Calculated properties

Calculations on Gd2OSeF2 [P63/m, #176] with r2SCAN shifted to the HSE06 gap yield an onset of direct absorption at 1 per μm of 3.81 eV, a calculated onset above band gap of 0.04 eV, an onset of direct absorption at 10 per μm of 4.25 eV, a direct absorption at 589 nm of 0.00 per μm and an efficiency of an ideal solar cell 0.5 μm thick by direct absorption of 0.2 %.
With r2SCAN+rVV10 shifted to the HSE06 gap, we obtain for TiF4 (titanium tetrafluoride) [P-1, #2] an onset of direct absorption at 1 per μm of 7.37 eV, a calculated onset above band gap of 0.02 eV, an onset of direct absorption at 10 per μm of 7.43 eV, a direct absorption at 589 nm of 0.00 per μm and an efficiency of an ideal solar cell 0.5 μm thick by direct absorption of 0.0 %.
With r2SCAN shifted to the HSE06 gap, we obtain for GaAgSrF6 [P-31c, #163] an onset of direct absorption at 1 per μm of 5.35 eV, a calculated onset above band gap of 0.77 eV, an onset of direct absorption at 10 per μm of 7.69 eV, a direct absorption at 589 nm of 0.00 per μm and an efficiency of an ideal solar cell 0.5 μm thick by direct absorption of 0.0 %.
With r2SCAN+U+rVV10 shifted to the HSE06 gap, we obtain for rhombohedral chromium trichloride an onset of direct absorption at 1 per μm of 3.95 eV, a calculated onset above band gap of 0.07 eV, an onset of direct absorption at 10 per μm of 4.10 eV, a direct absorption at 589 nm of 0.00 per μm and an efficiency of an ideal solar cell 0.5 μm thick by direct absorption of 0.0 %.
Calculations on BeCdO2 [I-42d, #122] with r2SCAN shifted to the HSE06 gap yield an onset of direct absorption at 1 per μm of 3.05 eV, a calculated onset above band gap of 0.14 eV, an onset of direct absorption at 10 per μm of 3.81 eV, a direct absorption at 589 nm of 0.00 per μm and an efficiency of an ideal solar cell 0.5 μm thick by direct absorption of 3.8 %.
Calculations on CdGe2O5 [P-1, #2] with r2SCAN shifted to the HSE06 gap yield an onset of direct absorption at 1 per μm of 4.08 eV, a calculated onset above band gap of 0.47 eV, an onset of direct absorption at 10 per μm of 5.29 eV, a direct absorption at 589 nm of 0.00 per μm and an efficiency of an ideal solar cell 0.5 μm thick by direct absorption of 0.0 %.
With r2SCAN shifted to the HSE06 gap with spin–orbit coupling, we obtain for RbUO3Br [P21/m] an onset of direct absorption at 1 per μm of 3.10 eV, a calculated onset above band gap of 0.00 eV, an onset of direct absorption at 10 per μm of 3.37 eV, a direct absorption at 589 nm of 0.00 per μm and an efficiency of an ideal solar cell 0.5 μm thick by direct absorption of 3.3 %.
With r2SCAN shifted to the HSE06 gap, we obtain for PtSmF7 [P21/c, #14] (remark: 4f levels left out) an onset of direct absorption at 1 per μm of 4.89 eV, a calculated onset above band gap of 0.19 eV, an onset of direct absorption at 10 per μm of 7.10 eV, a direct absorption at 589 nm of 0.00 per μm and an efficiency of an ideal solar cell 0.5 μm thick by direct absorption of 0.0 %.
Calculations on PuRaCl6 [R-3, #148] with r2SCAN+rVV10 shifted to the HSE06 gap yield an onset of direct absorption at 1 per μm of 2.94 eV, a calculated onset above band gap of 0.11 eV, an onset of direct absorption at 10 per μm of 4.01 eV, a direct absorption at 589 nm of 0.00 per μm and an efficiency of an ideal solar cell 0.5 μm thick by direct absorption of 3.0 %.
With r2SCAN+rVV10 shifted to the HSE06 gap, we obtain for MgBe2Br6 [C2/c] an onset of direct absorption at 1 per μm of 5.86 eV, a calculated onset above band gap of 0.13 eV, an onset of direct absorption at 10 per μm of 6.53 eV, a direct absorption at 589 nm of 0.00 per μm and an efficiency of an ideal solar cell 0.5 μm thick by direct absorption of 0.0 %.
Calculations on Y2O2(CO3) (yttrium oxycarbonate) [C2/c, #15] with r2SCAN shifted to the HSE06 gap yield an onset of direct absorption at 1 per μm of 6.57 eV, a calculated onset above band gap of 0.40 eV, an onset of direct absorption at 10 per μm of 7.24 eV, a direct absorption at 589 nm of 0.00 per μm and an efficiency of an ideal solar cell 0.5 μm thick by direct absorption of 0.0 %.
With r2SCAN shifted to the HSE06 gap, we obtain for Zn2NCl [Pna21, #33] an onset of direct absorption at 1 per μm of 3.83 eV, a calculated onset above band gap of 0.22 eV, an onset of direct absorption at 10 per μm of 4.86 eV, a direct absorption at 589 nm of 0.00 per μm and an efficiency of an ideal solar cell 0.5 μm thick by direct absorption of 0.3 %.
Calculations on InCa2LiO4 [P2/m, #10] with r2SCAN shifted to the HSE06 gap yield an onset of direct absorption at 1 per μm of 4.39 eV, a calculated onset above band gap of 0.07 eV, an onset of direct absorption at 10 per μm of 5.42 eV, a direct absorption at 589 nm of 0.00 per μm and an efficiency of an ideal solar cell 0.5 μm thick by direct absorption of 0.0 %.
Calculations on NpNa5O6 [C2/m, #12] with r2SCAN shifted to the HSE06 gap with spin–orbit coupling yield an onset of direct absorption at 1 per μm of 3.00 eV, a calculated onset above band gap of 0.01 eV, an onset of direct absorption at 10 per μm of 3.67 eV, a direct absorption at 589 nm of 0.00 per μm and an efficiency of an ideal solar cell 0.5 μm thick by direct absorption of 3.6 %.
With r2SCAN shifted to the HSE06 gap, we obtain for TiZnSb2O6 [Pm, #6] an onset of direct absorption at 1 per μm of 4.17 eV, a calculated onset above band gap of 0.24 eV, an onset of direct absorption at 10 per μm of 4.32 eV, a direct absorption at 589 nm of 0.00 per μm and an efficiency of an ideal solar cell 0.5 μm thick by direct absorption of 0.0 %.
Calculations on Ba2Lu(BO3)2Cl [P21/m] with r2SCAN shifted to the HSE06 gap yield an onset of direct absorption at 1 per μm of 6.40 eV, a calculated onset above band gap of 0.58 eV, an onset of direct absorption at 10 per μm of 7.48 eV, a direct absorption at 589 nm of 0.00 per μm and an efficiency of an ideal solar cell 0.5 μm thick by direct absorption of 0.0 %.
With r2SCAN shifted to the HSE06 gap, we obtain for Ta2LaCsO7 [P4/mmm, #123] an onset of direct absorption at 1 per μm of 4.92 eV, a calculated onset above band gap of 1.09 eV, an onset of direct absorption at 10 per μm of 5.76 eV, a direct absorption at 589 nm of 0.00 per μm and an efficiency of an ideal solar cell 0.5 μm thick by direct absorption of 0.0 %.
With r2SCAN+rVV10 shifted to the HSE06 gap, we obtain for AgCN (silver cyanide) [R3m, #160] an onset of direct absorption at 1 per μm of 4.67 eV, a calculated onset above band gap of 0.52 eV, an onset of direct absorption at 10 per μm of 5.17 eV, a direct absorption at 589 nm of 0.00 per μm and an efficiency of an ideal solar cell 0.5 μm thick by direct absorption of 0.0 %.
With r2SCAN+U shifted to the HSE06 gap, we obtain for VMg3Cs2F12 [C2/m, #12] an onset of direct absorption at 1 per μm of 4.95 eV, a calculated onset above band gap of 1.52 eV, an onset of direct absorption at 10 per μm of 5.02 eV, a direct absorption at 589 nm of 0.00 per μm and an efficiency of an ideal solar cell 0.5 μm thick by direct absorption of 0.0 %.
With r2SCAN+rVV10 shifted to the HSE06 gap, we obtain for C2H2N4O12 [P21/c, #14] an onset of direct absorption at 1 per μm of 5.96 eV, a calculated onset above band gap of 0.07 eV, an onset of direct absorption at 10 per μm of 6.10 eV, a direct absorption at 589 nm of 0.00 per μm and an efficiency of an ideal solar cell 0.5 μm thick by direct absorption of 0.0 %.
With r2SCAN+rVV10 shifted to the HSE06 gap, we obtain for CsHBrF [Pm, #6] an onset of direct absorption at 1 per μm of 5.73 eV, a calculated onset above band gap of 0.12 eV, an onset of direct absorption at 10 per μm of 6.64 eV, a direct absorption at 589 nm of 0.00 per μm and an efficiency of an ideal solar cell 0.5 μm thick by direct absorption of 0.0 %.
With r2SCAN+rVV10 shifted to the HSE06 gap, we obtain for C15H15FN2O2 [P-1] an onset of direct absorption at 1 per μm of 4.34 eV, a calculated onset above band gap of 0.02 eV, an onset of direct absorption at 10 per μm of 4.35 eV, a direct absorption at 589 nm of 0.00 per μm and an efficiency of an ideal solar cell 0.5 μm thick by direct absorption of 0.0 %.
Calculations on ZnRb2Ge2O6 [C2221, #20] with r2SCAN shifted to the HSE06 gap yield an onset of direct absorption at 1 per μm of 4.90 eV, a calculated onset above band gap of 0.10 eV, an onset of direct absorption at 10 per μm of 5.92 eV, a direct absorption at 589 nm of 0.00 per μm and an efficiency of an ideal solar cell 0.5 μm thick by direct absorption of 0.0 %.
Calculations on BiCeBr6 [C2/m, #12] with r2SCAN+rVV10 shifted to the HSE06 gap yield an onset of direct absorption at 1 per μm of 5.67 eV, a calculated onset above band gap of 1.80 eV, an onset of direct absorption at 10 per μm of 6.32 eV, a direct absorption at 589 nm of 0.00 per μm and an efficiency of an ideal solar cell 0.5 μm thick by direct absorption of 0.0 %.
Calculations on SrGa4S7 [Pmn21] with r2SCAN shifted to the HSE06 gap yield an onset of direct absorption at 1 per μm of 3.98 eV, a calculated onset above band gap of 0.21 eV, an onset of direct absorption at 10 per μm of 4.35 eV, a direct absorption at 589 nm of 0.00 per μm and an efficiency of an ideal solar cell 0.5 μm thick by direct absorption of 0.1 %.
Calculations on TiIn2CaO6 [R3, #146] with r2SCAN shifted to the HSE06 gap yield an onset of direct absorption at 1 per μm of 4.43 eV, a calculated onset above band gap of 0.12 eV, an onset of direct absorption at 10 per μm of 4.76 eV, a direct absorption at 589 nm of 0.00 per μm and an efficiency of an ideal solar cell 0.5 μm thick by direct absorption of 0.0 %.
Calculations on PbB5O7F3 [Cmc21, #36] with r2SCAN shifted to the HSE06 gap with spin–orbit coupling yield an onset of direct absorption at 1 per μm of 6.30 eV, a calculated onset above band gap of 0.08 eV, an onset of direct absorption at 10 per μm of 6.36 eV, a direct absorption at 589 nm of 0.00 per μm and an efficiency of an ideal solar cell 0.5 μm thick by direct absorption of 0.0 %.
Calculations on VLi4N3 [Ibca, #73] with r2SCAN shifted to the HSE06 gap yield an onset of direct absorption at 1 per μm of 3.32 eV, a calculated onset above band gap of 0.25 eV, an onset of direct absorption at 10 per μm of 3.42 eV, a direct absorption at 589 nm of 0.00 per μm and an efficiency of an ideal solar cell 0.5 μm thick by direct absorption of 2.1 %.
Calculations on C8H40N4O16P4 [P21/c, #14] with r2SCAN+rVV10 shifted to the HSE06 gap yield an onset of direct absorption at 1 per μm of 8.39 eV, a calculated onset above band gap of 0.58 eV, an onset of direct absorption at 10 per μm of 9.37 eV, a direct absorption at 589 nm of 0.00 per μm and an efficiency of an ideal solar cell 0.5 μm thick by direct absorption of 0.0 %.
Calculations on C10H6CdN12 [I41/amd, #141] with r2SCAN+rVV10 shifted to the HSE06 gap yield an onset of direct absorption at 1 per μm of 4.51 eV, a calculated onset above band gap of 0.08 eV, an onset of direct absorption at 10 per μm of 4.67 eV, a direct absorption at 589 nm of 0.00 per μm and an efficiency of an ideal solar cell 0.5 μm thick by direct absorption of 0.0 %.
Calculations on MnBiLi3O6 [C2, #5] with r2SCAN+U shifted to the HSE06 gap yield an onset of direct absorption at 1 per μm of 3.73 eV, a calculated onset above band gap of 0.13 eV, an onset of direct absorption at 10 per μm of 4.00 eV, a direct absorption at 589 nm of 0.00 per μm and an efficiency of an ideal solar cell 0.5 μm thick by direct absorption of 0.5 %.
With r2SCAN shifted to the HSE06 gap, we obtain for NaCsSeO4 [P63, #173] an onset of direct absorption at 1 per μm of 6.84 eV, a calculated onset above band gap of 0.97 eV, an onset of direct absorption at 10 per μm of 7.13 eV, a direct absorption at 589 nm of 0.00 per μm and an efficiency of an ideal solar cell 0.5 μm thick by direct absorption of 0.0 %.